DFT results

Crystal & Symmetry & Functional & Remark & E$_{f}$ [eV atom⁻¹] & expt. \\
\hline
hexagonal GST-147 & - & DFT-LDA & - & -0.12 & formation enthalpy = -0.11687 eV/atom (layered tetradymite-like, 298 K, silver-saturated, extrapolated from 455-505 K, EMF of galvanic cells) \\
NbSSe & P-3m1 & PBE+D3(BJ) & - & -1.00 & - \\
WZrTe$_{4}$ & Pc & PW91 & doubtful: it includes the strain energy of another functional's geometry & -0.17 & - \\
Al$_{5}$NP$_{4}$ & Imm2 & SCAN & doubtful: it includes the strain energy of another functional's geometry & -0.79 & - \\